[DFT (LDA)] γ-CuTi-type ZrAg: Debye temperature derived from elastic moduli = 322.7 K